Simulation summary

* GaNbO4 (gallium niobate) [Cmmm, #65]: PBE lowest ω_opt(Γ) (< 0 if imaginary) -68.55 cm^-1, mean high-frequency relative permittivity 5.646
* α′-CoFe, external pressure of 1.5 GPa: r2SCAN+rVV10 magnetic moment 2.4 μ_B/atom; vs measured: CoFe (CuZn type, Pm-3m) at ambient pressure: saturation moment per atom = 2.35 μB (0 K, ordered state)
* La6ZnSiC2 [P4/mmm, #123]: SevenNet-l3i5 (machine-learned potential) stiffness matrix element C44 18.75 GPa
* CdSnO3 (cadmium metastannate) [R32, #155], (11-20) plane strained biaxially by +1%: PBE (remark: doubtful) direction-averaged hole mass m_h (harmonic mean) 1.736 m0
* SnSi5C2 [Cm, #8], (001) plane strained biaxially by -3%: GFN1-xTB (tight binding) average DOS within approximately ±0.2 eV of the Fermi level 0.368 states/eV per atom, mean in-plane stress σ_∥ (positive = tensile) -1.828 GPa
* high quartz (silica), ε_biax = +2% in the (0001) plane, all other strains zero: PBE+D3(BJ) calculated band gap 5.5 eV; vs measured: unstrained SiO2 (phase not stated): band gap = 9.0 eV (indirect)
* CoAgZn2 [P4/mmm], +1% biaxial strain in the (001) plane, other dimensions held: PET-MAD-S 1.6 (machine-learned potential) (remark: without LO-TO splitting) ω_max(Γ) 231 cm^-1
* Mg3F2Br4 [I4/mmm, #139]: r²SCAN (remark: doubtful: it includes the strain energy of another functional's geometry) formation energy from the elements -2.3 eV atom⁻¹